Formula, Symmetry, Case, Functional, Result
Cu15Sb4BTe20, I-4, -, r²SCAN, density 6.20 g/cm³; energy above competing phases 29 meV/atom; cohesive energy 3.07 eV/atom; states at Fermi level 0.26 per eV per atom
BPH, P63mc, -, r²SCAN, net magnetic moment 0.00 μB per atom
Hf2N2Te, Immm, (001) surface, r²SCAN, surface energy 0.57 J/m²
Ta4W2C5, C2/m, -, r²SCAN, net magnetic moment 0.00 μB per atom
CsGa(SeO4)2, P-3, -, G0W0 from r²SCAN, theoretical band gap by G0W0 6.65 eV
Ni2RhCu, P4/mmm, -, r²SCAN, bulk modulus 210 GPa
Mg2TiGeO6, R3, -, r²SCAN, density 4.42 g/cm³; energy above competing phases 30 meV/atom; cohesive energy 5.67 eV/atom
MnHPO3·H2O, Cc, -, r²SCAN+U+rVV10, largest atomic moment 4.23 μB; magnetisation 0.00 T; lead of parallel spins over the best other order -7 meV per magnetic atom